DFT results

Q: What does DFT-r2SCAN give for the (10-10) face of D019 Co3Pt (P63/mmc, #194) (terminated by Pt over Co)?
A: The specific surface energy is 2.09 J/m^2.

Q: What does DFT-r2SCAN give for a neutral Sr vacancy in N7ScSi4Sr (P63mc, #186) (Sr-rich regime)?
A: The formation energy is 7.37 eV.

Q: What does r2SCAN with HSE06 band edges give for substitutional B on the Ge site in ordered Ge0.25Si0.75 (P-4m2, #115) (in the growth limit that most favours this defect)?
A: The E_form at the VBM (q = 0) is 1.10 eV and the E_form at the VBM (q = -1) is 1.12 eV.

Task: estimate the r2SCAN with HSE06 band edges result for interstitial H in NaLaGa4S8 (Fddd).
Answer: (+/−) CTL above the VBM 2.11 eV and (+/−) CTL below the CBM 1.11 eV

Q: What does r2SCAN+rVV10 with HSE06 band edges give for a Se vacancy in Bi3LaSe6 (P21/m, #11) (crystallographic site 2e, x/a = 0.57, y/b = 0.25, z/c = 0.4) (remark: further charges may be stable)?
A: The zero-phonon line (ZPL) for hole capture at q = -2 is 0.82 eV, the E_rel (h⁺ capture at q = -2) is 0.32 eV, the mean phonon energy E_ph for capture of a hole by the -2 charge state is 12 meV, the classical barrier for nonradiative hole capture in charge state -2 is 0.20 eV, the E_em (radiative h⁺ capture, initial charge -2) is 0.50 eV and the emission FWHM at room temperature for hole capture in charge state -2 is 0.30 eV.

Task: estimate the DFT-r2SCAN result for a statistically disordered mixed crystal of GdAlxSc1−xO3 (x = 0.5) (Pnma, #62).
Answer: volume per atom 11.5 Å³/atom

Task: estimate the r2SCAN with HSE06 band edges result for Al on Sn's site in Ca2SnO4 (Imma) (in the growth that favours it most) (remark: further charges may be stable).
Answer: defect formation energy at mid-gap 1.56 eV

Q: What does DFT-r2SCAN give for dilute-limit Mo incorporation in Al3C5Hf3 (P63/mmc, #194) (remark: it replaces Hf)?
A: The enthalpy of dissolution per solute atom at saturation is 0.56 eV and the volume change is -4.5 Å³ per solute atom.

Task: estimate the DFT-r2SCAN result for a statistically disordered mixed crystal of Ca(LuxAl1−x)2O4 (x = 0.625) (Pnma, #62).
Answer: formation energy -3.44 eV atom⁻¹

Q: What does DFT-r2SCAN give for the (110) face of ordered ZnSnAs0.5P1.5 (C2, #5) (terminated by a half layer of Zn over P)?
A: The vacuum work function is 5.02 eV.

Q: What does DFT-r2SCAN give for the (10-11) face of trimagnesium dinitride (Mg3N2) (R-3c, #167) (terminated by Mg over N, Mg and N, from the bulk band edges)?
A: The ionization potential is 4.07 eV.

Task: estimate the DFT-HSE06 result for substitutional Al on the Hf site in HfO9Si3Sr (P-6c2, #188) (remark: further charges may be stable).
Answer: acceptor ionization energy (0/−) 0.89 eV and (0/−) CTL below the CBM 5.66 eV